Computed values

When K_Ba in tetragonal intermetallic BaPt2Zn2 (No. 139) (1 of 5 replaced) is calculated with r²SCAN, the lattice parameter along the a axis is 4.360 angstrom, the length of lattice vector c is 10.88 angstrom, the average of the 16 shortest interatomic distances from the doping site is 3.417 angstrom and the relative change in volume per atom is -0.977 %. When N substituting for S (next to 3 Hf) in HfSn2S2Se4 (P3m1) (1 in 8) is calculated with r²SCAN+D3(BJ), the lattice parameter along the a axis is 3.736 angstrom, the length of lattice vector c is 18.25 angstrom, the average of the 3 shortest interatomic distances from the doping site is 2.065 angstrom and the relative change in volume per atom is -1.831 %.